First-principles data

At the ωB97X-D3(BJ) level, the transition state of the gas-phase ligand exchange Zr(N(CH3)2)4 + Si2H6 → ZrH(N(CH3)2)3 + CH3N(CH3)SiH2SiH3 (singlet path) shows a breaking zirconium–nitrogen bond distance of 2.25 Å, a breaking-bond Zr-N MBO of 0.42, a breaking silicon–hydrogen bond distance of 1.58 Å, a breaking-bond Si-H MBO of 0.64, a Zr-H distance (forming bond) of 2.19 Å and a forming-bond Zr-H Mayer BO of 0.26.